Calculated properties

TiSi (titanium monosilicide) in Pnma, He_i center, ground-state configuration, 4 Ti and 2 Si around He, gaseous He as reservoir; DFT-r2SCAN (remark: not checked against measurements); heat of solution without zero-point correction: 3.90 eV; E_sol (with ZPE): 3.99 eV